With HSE06 hybrid DFT, we obtain for the As_Ga–H_i center in gallium monoarsenide (charge 0, spin 1/2, about C3v symmetry, nucleus: As with 3 Ga at 2.45 to 2.46 Å and 1 As at 2.52 Å, with the most spin, mean of 3 alike) (remark: this charge is never the stable one; the isotropic part lacks core polarization; in a test radical the isotropic part was over 25% off the all-electron value) a ⁷⁵As isotropic hfcc of 136 MHz and a b(⁷⁵As) (anisotropic hf term, A∥ = a + 2b) of 64.4 MHz.